First-principles data

Within MACE-MPA-0 (machine-learned potential), Zr₂PbCaO₆ [Pmm2, orthorhombic] is found to have a lowest optical phonon at the zone centre (negative if imaginary) of 36.28 cm⁻¹.
CuAuCsCl₃ [Ama2, orthorhombic] was studied in DFT-PBE, where its mean electron mass equals 1.12 electron masses.
Within DFT-PBEsol, CuAu-type In₀.₅Ga₀.₅As (+1.6% biaxial strain parallel to (001)) is found to have an energy relative to the unstrained cell of 3.406 meV/atom and a mean in-plane stress, positive in tension of 1.349 GPa.
Within PBEsol+SOC, VZrSi₄ [P2, monoclinic] is found to have a density of states within about 0.4 eV of the Fermi level of 0.361 states/eV per atom.
Al₂GaBAs₄ [Cm, monoclinic] was studied in SevenNet-l3i5 (machine-learned potential), where its shear modulus (Hill average) equals 30.24 GPa, its Young's modulus (Hill average) equals 78.55 GPa, its Poisson's ratio (Hill average) equals 0.299, its Vickers hardness (empirical estimate) equals 4.566 GPa, its longitudinal speed of sound in a polycrystal equals 4.967 km/s and its transverse speed of sound in a polycrystal equals 2.660 km/s.
Within RPBE, SnHfSr₂O₆ [P4/mmm, tetragonal] (P4mm symmetry prior to optimization) (remark: doubtful: it includes the strain energy of another functional's geometry) is found to have an energy relative to the P4/mmm structure of -0.13 meV/atom.
Within DFT-PBE, NbHfC₂ [R-3m, rhombohedral] (with the lattice vectors of TaNbC₂) is found to have a calculated band gap of 0.00 eV.
ordered Cd₀.₅Zn₀.₅O [P3m1, trigonal] was studied in DFT-PBE, where its density equals 5.951 g/cm³, its mean distance to the nearest neighbour equals 2.050 Å, its lattice constant a equals 3.443 Å, its lattice constant c equals 5.703 Å and its mean distance from the Cd site to its 4 nearest neighbours equals 2.200 Å.
Within PET-OMat-S (machine-learned potential), MnCdO₂ [P3m1, trigonal] is found to have a bulk modulus of 98 GPa.
ordered Ta₀.₅Nb₀.₅Co₃ [P4/mmm, tetragonal] (-0.8% biaxial strain parallel to (001)) was studied in DFT-PBEsol, where its volume equals 11.5 Å³ per atom.
HS [P4₁2₁2, tetragonal] was studied in rev-vdW-DF2 (remark: doubtful), where its hole mass (harmonic mean over directions) equals 2.966 m_e.
B₂NP [P3m1, trigonal] was studied in DFT-r2SCAN, where its mean electron mass equals 0.40 electron masses.